Computed values

compound  symmetry  theory  result
Li$_2$Ba$_3$(O$_2$)$_4$  P$\bar{1}$  r2SCAN meta-GGA  E$_{ST}$(h⁺) 1.40 eV; hole polaron level depth (ε$_{pol}$ − E$_{VBM}$) 2.93 eV
ordered Ge$_{0.75}$Si$_{0.25}$O$_2$  Cmmm  r2SCAN meta-GGA  E$_{ST}$(h⁺) 0.11 eV; hole polaron level depth (ε$_{pol}$ − E$_{VBM}$) 0.74 eV
natroxalate (Na$_2$C$_2$O$_4$)  -  r2SCAN+rVV10  E$_{ST}$(h⁺) 1.37 eV; hole polaron level depth (ε$_{pol}$ − E$_{VBM}$) 3.42 eV
SiTeO$_4$  P2$_1$/m  r2SCAN+rVV10  E$_{ST}$(h⁺) 0.63 eV; hole polaron level depth (ε$_{pol}$ − E$_{VBM}$) 2.27 eV
rock-salt BaO  Fm$\bar{3}$m  r2SCAN meta-GGA  E$_{ST}$(h⁺) 0.15 eV; hole polaron level depth (ε$_{pol}$ − E$_{VBM}$) 1.07 eV
Li$_{29}$Zn$_2$O(CN$_2$)$_{15}$(NH$_2$)  P1  r2SCAN meta-GGA  E$_{ST}$(h⁺) 0.83 eV; hole polaron level depth (ε$_{pol}$ − E$_{VBM}$) 1.67 eV
GaSbO4  I41md  r2SCAN meta-GGA  E$_{ST}$(h⁺) 0.33 eV; hole polaron level depth (ε$_{pol}$ − E$_{VBM}$) 1.35 eV
orthorhombic SrSnO3  Pnma  r2SCAN meta-GGA  E$_{ST}$(h⁺) 0.38 eV; hole polaron level depth (ε$_{pol}$ − E$_{VBM}$) 1.34 eV
Sn2(BF4)F3  Pnma  r2SCAN+rVV10  E$_{ST}$(h⁺) 1.24 eV; hole polaron level depth (ε$_{pol}$ − E$_{VBM}$) 3.02 eV
RbTeOF5  P1  r2SCAN meta-GGA  E$_{ST}$(h⁺) 1.44 eV; hole polaron level depth (ε$_{pol}$ − E$_{VBM}$) 3.00 eV
K$_2$CN$_2$  C2/m  r2SCAN meta-GGA  E$_{ST}$(h⁺) 0.55 eV; hole polaron level depth (ε$_{pol}$ − E$_{VBM}$) 1.33 eV
SnSi$_2$O$_6$  C2/c  r2SCAN meta-GGA  E$_{ST}$(h⁺) 0.81 eV; hole polaron level depth (ε$_{pol}$ − E$_{VBM}$) 2.42 eV; depth of the self-trapped hole level on O 2.42 eV
α-PbO2-type GeO2  Pbcn  r2SCAN meta-GGA  E$_{ST}$(h⁺) 0.62 eV; hole polaron level depth (ε$_{pol}$ − E$_{VBM}$) 1.77 eV
CsTeO$_2$F  P2$_1$/c  r2SCAN+rVV10  E$_{ST}$(h⁺) 0.97 eV; hole polaron level depth (ε$_{pol}$ − E$_{VBM}$) 2.42 eV
3R-LaCuO$_2$  -  r2SCAN meta-GGA  E$_{ST}$(h⁺) 0.42 eV; hole polaron level depth (ε$_{pol}$ − E$_{VBM}$) 1.02 eV
Be$_2$ZnH$_6$  Ibam  r2SCAN meta-GGA  E$_{ST}$(h⁺) 0.62 eV; hole polaron level depth (ε$_{pol}$ − E$_{VBM}$) 3.43 eV